Within SCAN0, the neutral tellurium vacancy (VTe) (site 2 of 2) in monoclinic Zn5S2SeTe2 (Cm, No. 8) (calculated in a cell of 30 atoms) is found to have a calculated maximum gap around the Fermi energy of 2.988 eV and a calculated E_LUMO − E_HOMO of 2.988 eV.
Within DFT (PBEsol), rhombohedral Co5Pd3 (R3m, No. 160) is found to have a volume of 12.2 Å³/atom.